r2SCAN+rVV10 predicts that příbramite (CuSbSe2) (Pnma) has a volume of 24 Å³/atom.
r2SCAN predicts that the (331) surface of YNbRu2 (Fm-3m) has a work function of 3.4 eV.